1. clean W(110) vs. a-Si3N4 bearing 4.3 NH2/nm² and 4.3 NH/nm², initial uptake of tetrakis(ethylmethylamido)hafnium after the inhibitor (dimethylamino)trimethylsilane (100 Pa; a layer with a one-molecule gap in each cell wherever it stays), p_precursor = 10 Pa: transition-state theory on optB88-vdW//r²SCAN+rVV10 (no better than guessing on published processes) (remark: r2SCAN+rVV10 missed its lab check on sticking probabilities; first steps on ideal surfaces, not a film's selectivity; one patch of a glass that a learned potential made; the slab has a lower form; this approach missed its lab check on selectivity) orders of magnitude by which uptake on W(110) is faster than on Si3N4 at 150 °C 0.0, orders of magnitude by which uptake on W(110) is faster than on Si3N4 at 250 °C 0.3, orders of magnitude by which uptake on W(110) is faster than on Si3N4 at 350 °C 1.3